Sc6TiRh5 (space group Cmmm); DFT (r2SCAN); DOS(E$_{F}$): 0.37 per eV per atom
SrPd$_{2}$Bi (space group Pna2$_{1}$, No. 33); DFT (r2SCAN); DOS(E$_{F}$): 0.27 per eV per atom
PuTc$_{4}$As$_{2}$ (space group Cmmm, No. 65); DFT (r2SCAN); DOS(E$_{F}$): 0.26 per eV per atom
LaPdSb2 (space group P4/nmm); r²SCAN+rVV10; DOS(E$_{F}$): 0.68 per eV per atom